DFT results

| Compound | System | Theory | Remark | Result |
|---|---|---|---|---|
| amorphous InGaZnO$_{4}$ surface with 6.9 OH groups per nm² | band of the rock of CH3 bonded to Al (the higher in wavenumber of 2 such; 2 modes per cell) at the reacting site before the step O-H* + O-AlMe2* → (O)2AlMe* + CH4 (earlier: AlMe3 monomer binds at O-H and loses Me as CH4), supercell cross-section 1.2 nm² | DFT-PBEsol | not checked against measurements; one small patch, and a learned potential made the glass | per-cell infrared absorption intensity for light polarized normal to the surface 28 km/mol |
| hydroxylated α-quartz SiO$_{2}$(0001) with 9.7 geminal Si–OH per nm² | band of the antisymmetric C-H stretch of CH3 bonded to Si (6 modes per cell) at the reacting site after the step O-H* + SiMe3(NMe2) → O-SiMe3* + HNMe2, supercell cross-section 1.4 nm² | DFT-PBEsol | not checked against measurements; the product may have lower forms; rough, from few k-points | IR intensity per cell summed over both in-plane directions 14 km/mol |
| β-Si$_{3}$N$_{4}$(0001) surface terminated with 6.0 NH$_{2}$ and 6.0 NH per nm² | band of the rock of NH2 bonded to Si (mixed with the Si-N stretch of NH bonded to Hf and Si; the lower in wavenumber of 2 such; one mode per cell) at the reacting site after the step N-H* + HfCp(NMe2)3 → N-Hf(C5H5)(NMe2)2* + HNMe2, supercell cross-section 1.5 nm² | rev-vdW-DF2 | not checked against measurements; the product may have lower forms | per-cell infrared absorption intensity for light polarized normal to the surface 150 km/mol |
| otherwise H-covered Si(110) | band of the torsion of SiH bonded to Ge (mixed with the bend of H bonded to two Si; one mode per cell) at the reacting site after the step SiH2Cl* → SiH* + HCl(g) (at two bonded surface atoms (Ge-SiH2Cl and Ge-H)), 1.3 nm² cell | r²SCAN+rVV10 | not checked against measurements; the product may have lower forms | per-cell infrared absorption intensity for light polarized normal to the surface 1.7 km/mol |